First-principles data

| Formula | Space group | Functional | Formation enthalpy [eV/atom] |
|---|---|---|---|
| Ta2Nb2Pt | Cm | r2SCAN+SOC | -0.30 |